crystal & space group & functional & result & experiment \\
\hline
lithium calcium orthosilicate (Li2CaSiO4) & I-42m, no. 121 & r2SCAN+rVV10 & density ρ 3.00 g cm⁻³; energy relative to competing phases -26 meV per atom; cohesive energy of the solid 5.66 eV/atom & - \\
NaSb3O4I2 & Amm2, no. 38 & DFT-r2SCAN & density ρ 5.85 g cm⁻³; energy relative to competing phases 56 meV per atom; cohesive energy of the solid 3.51 eV/atom & - \\
Ti8C5 & R-3m & DFT-r2SCAN & density ρ 4.58 g cm⁻³; energy relative to competing phases 21 meV per atom; cohesive energy of the solid 6.66 eV/atom; Fermi-level density of states 0.34 per eV per atom & - \\
V5P2N & Pbam, no. 55 & DFT-r2SCAN & density ρ 6.01 g cm⁻³; energy relative to competing phases 24 meV per atom; cohesive energy of the solid 5.34 eV/atom; Fermi-level density of states 0.49 per eV per atom & - \\
Hf3Ir2In3 intermetallic & P-62m, no. 189 & DFT-r2SCAN & density ρ 13.32 g cm⁻³; energy relative to competing phases -54 meV per atom; cohesive energy of the solid 5.76 eV/atom; Fermi-level density of states 0.30 per eV per atom & - \\
Ti2PSe2 & R-3m, no. 166 & r2SCAN+rVV10 & density ρ 4.94 g cm⁻³; energy relative to competing phases 14 meV per atom; cohesive energy of the solid 5.06 eV/atom; Fermi-level density of states 0.40 per eV per atom & - \\
strontium gallium oxide Sr2Ga2O5 & Pbca, no. 61 & DFT-r2SCAN & density ρ 5.08 g cm⁻³; energy relative to competing phases -1 meV per atom; cohesive energy of the solid 5.20 eV/atom & - \\
strontium gallium oxide Sr6Ga3O & Cmc2_1, no. 36 & DFT-r2SCAN & density ρ 3.57 g cm⁻³; energy relative to competing phases 112 meV per atom; cohesive energy of the solid 3.01 eV/atom; Fermi-level density of states 0.34 per eV per atom & - \\
Cd2Pb2Sb3P & C2 & r2SCAN+rVV10 & density ρ 6.44 g cm⁻³; energy relative to competing phases 142 meV per atom; cohesive energy of the solid 2.54 eV/atom; Fermi-level density of states 0.04 per eV per atom & - \\
Mg2Cd3TeS4 & P1, no. 1 & DFT-r2SCAN & density ρ 4.10 g cm⁻³; cohesive energy of the solid 3.13 eV/atom & - \\
lanthanum yttrium manganese silicide La3YMn4Si4 & P4mm, no. 99 & DFT-r2SCAN & density ρ 5.39 g cm⁻³; energy relative to competing phases 10 meV per atom; cohesive energy of the solid 4.57 eV/atom; Fermi-level density of states 0.27 per eV per atom & - \\
magnesium boronitride (Mg3BN3) & P4/mmm, no. 123 & DFT-r2SCAN & density ρ 2.77 g cm⁻³; energy relative to competing phases 68 meV per atom & Mg3BN3 (hexagonal, Mg3BN3(I), low-pressure phase, P63/mmc): density = 2.39 g/cm³ \\